DFT results

Within r2SCAN meta-GGA, ordered Sn0.5Si0.5O2 [Cmmm] (cell parameters taken from SnGeO4) is found to have a shear modulus (Hill average) of 111.5 GPa, a Young's modulus (Hill average) of 275.6 GPa, a Poisson's ratio (Hill average) of 0.236, a longitudinal speed of sound in a polycrystal of 7.698 km/s and a transverse speed of sound in a polycrystal of 4.526 km/s.
ordered Sn0.5Ge0.5O2 [Pmn21] (uniaxial strain ε = +1.5% along [100]) was studied in DFT (PBEsol), where its hole mass (harmonic mean over directions) equals 1.437 m_e, its energy relative to the unstrained cell equals 2.242 meV/atom and its uniaxial stress, positive in tension equals 4.539 GPa.
Hg2Ca2AsSb [P4mm] was studied in DFT (PBE) (remark: without LO-TO splitting), where its top optical phonon equals 200 cm-1.
Within rev-vdW-DF2, InSc5N6 [Cm] is found to have a hole mass (harmonic mean over directions) of 0.428 m_e.
Within r2SCAN meta-GGA, tetragonal PbTiO3 [P4mm] ((001) plane strained biaxially by -1%) is found to have an energy relative to the unstrained cell of 1.205 meV/atom and a mean in-plane stress, positive in tension of -1.486 GPa.
33R-SiC (uniaxial strain ε = +1.5% along [11-20]) was studied in DFT (PBEsol) (remark: doubtful: the result may have an error that comes from the set-up or the analysis), where its mean electron mass equals 0.44 m_e. In experiments on unstrained SiC (α, P63mc), the electron mass is 0.6 m_e (averaged effective mass).
Ge2Si3C3Sn2 [R3m] was studied in r2SCAN meta-GGA, where its density of states within about 0.2 eV of the Fermi level equals 0.142 states/eV per atom.
Within DFT-LDA, SiSn [R3m] is found to have a density of states within about 0.4 eV of the Fermi level of 0.147 states/eV per atom.
Within HSE06 hybrid DFT, ordered Cd0.5Hg0.5Se [P3m1] (cell parameters taken from CdHgS2) is found to have a calculated smallest direct gap of 0.816 eV.
Within r2SCAN+D3(BJ), MgGeN2 [R-3m] is found to have a volume of 9.3 Å³/atom.
Within r2SCAN meta-GGA, Mg3GaAlO6 [R3m] is found to have an energy of formation of -2.70 eV/atom.
Within vdW-DF-cx, SnGe2SiO8 [Cmm2] ((001) plane strained biaxially by -2%) is found to have a hole mass (harmonic mean over directions) of 1.359 m_e.